1. Al6BP7 in R3m, neutral P vacancy (V_{P}) (site 4 of 7), 56-atom host supercell, chemical potentials taken from the elemental phases: LDA (remark: doubtful: it includes the strain energy of another functional's geometry) energy of formation 4.05 eV
2. Ga2AlN3 in Pm, neutral Ga vacancy (V_{Ga}) (site 1 of 4), 48-atom host supercell, chemical potentials taken from the elemental phases: r2SCAN+D3(BJ) (remark: doubtful: it includes the strain energy of another functional's geometry) energy of formation 7.63 eV
3. PbSn3S4 in Pm, neutral Pb self-interstitial (Pb_{i}), 32-atom host supercell, chemical potentials taken from the elemental phases: r2SCAN+rVV10 energy of formation 3.01 eV
4. BaSrPBr in R3m, neutral P vacancy, 28-atom cell, from the pure elements: PET-OMat-S (machine-learned potential) energy of formation 3.35 eV
5. GeSi3C3Sn in P3m1, neutral Si-on-Ge antisite defect (Si_{Ge}) (site 1 of 2), 48-atom host supercell, chemical potentials taken from the elemental phases: SevenNet-l3i5 (machine-learned potential) (remark: doubtful: it relaxed to a cell whose proportions differ from the given one's by over 8%) energy of formation 0.02 eV
6. Zr6RhAl2 in P-62m, neutral Al vacancy (V_{Al}), 27-atom host supercell, chemical potentials taken from the elemental phases: vdW-DF (remark: doubtful: it includes the strain energy of another functional's geometry) energy of formation 2.52 eV
7. ordered SnSi2.5Ge1.5C2 in P1, neutral C vacancy (V_{C}) (site 4 of 4), 28-atom host supercell, chemical potentials taken from the elemental phases: MS0 (remark: doubtful: it includes the strain energy of another functional's geometry) energy of formation -0.16 eV
8. zinc-blende indium arsenide, neutral H at an interstitial site (H_{i}), As-rich environment, 32 atoms per supercell: MACE-MPA-0 (machine-learned potential) energy of formation 1.24 eV
9. HfSnSe2Te2 in P-3m1, neutral Sn-on-Hf antisite defect (Sn_{Hf}), 24-atom host supercell, chemical potentials taken from the elemental phases: HSE06+D3(BJ) (remark: doubtful: it includes the strain energy of another functional's geometry) energy of formation 3.08 eV
10. Ti6Al2O in Fm-3m, neutral Ti vacancy (V_{Ti}), 36-atom host supercell, chemical potentials taken from the elemental phases: r2SCAN energy of formation 2.54 eV
11. La3Pt2 in R-3, neutral La vacancy (V_{La}) (10-fold site), La-rich environment, 30 atoms per supercell: optB88-vdW (remark: doubtful: it includes the strain energy of another functional's geometry) energy of formation 0.85 eV
12. Au4InP10 in R3m, neutral N at an interstitial site (N_{i}), 30-atom host supercell, chemical potentials taken from the elemental phases: r2SCAN energy of formation 1.50 eV
13. Zr2TaSe5Te in P1, neutral Ta self-interstitial (Ta_{i}), 36-atom host supercell, chemical potentials taken from the elemental phases: HSE06+D3(BJ) (remark: doubtful: it includes the strain energy of another functional's geometry) energy of formation 0.21 eV
14. SrScAgSeTe2 in Cmcm, neutral Ag-on-Se antisite, 36-atom cell, from the pure elements: MACE-MPA-0 (machine-learned potential) energy of formation 2.82 eV
15. Co3Pt13 in Amm2, neutral Co vacancy (V_{Co}) (next to 2 Co and 10 Pt), Co-rich environment, 32 atoms per supercell: PBEsol energy of formation 1.21 eV
16. MnRh6Pt in Pmmm, neutral H at an interstitial site (H_{i}), 32-atom host supercell, chemical potentials taken from the elemental phases: PBEsol energy of formation -0.01 eV
17. AgCuNiSn in P21/m, neutral Sn vacancy (V_{Sn}), 32-atom host supercell, chemical potentials taken from the elemental phases: optPBE-vdW (remark: doubtful: it includes the strain energy of another functional's geometry) energy of formation 0.30 eV
18. LaCuCdAs2 in P3m1, neutral Cd-on-Cu antisite defect (Cd_{Cu}), 45-atom host supercell, chemical potentials taken from the elemental phases: HSE06 (remark: doubtful: it includes the strain energy of another functional's geometry) energy of formation 0.48 eV
19. Ba3Ti2MnO9 in P-3m1, neutral Ba vacancy (V_{Ba}) (site 1 of 2), 45-atom host supercell, chemical potentials taken from the elemental phases: r2SCAN energy of formation 9.79 eV
20. Sr3Al2Hf3O12 in R3, neutral Al vacancy (V_{Al}) (site 1 of 2), 40-atom host supercell, chemical potentials taken from the elemental phases: PBEsol energy of formation 11.45 eV
21. chromium disilicide in Fddd, neutral Si-on-Cr antisite defect (Si_{Cr}), Si-rich environment, 36 atoms per supercell: PET-OMat-S (machine-learned potential) energy of formation 3.57 eV
22. BaVO2H in P4/mmm, neutral O interstitial, 30-atom cell, from the pure elements: r2SCAN+D3(BJ)-ATM energy of formation -2.90 eV
23. Zr3InC in Pm-3m, neutral In vacancy (V_{In}), 40-atom host supercell, chemical potentials taken from the elemental phases: LDA (remark: doubtful: it includes the strain energy of another functional's geometry) energy of formation 4.26 eV
24. Y5Ru4Ga in P4/mmm, neutral Y vacancy (V_{Y}) (8-fold site), 40-atom host supercell, chemical potentials taken from the elemental phases: r2SCAN+SOC (remark: doubtful: it includes the strain energy of another functional's geometry) energy of formation 5.49 eV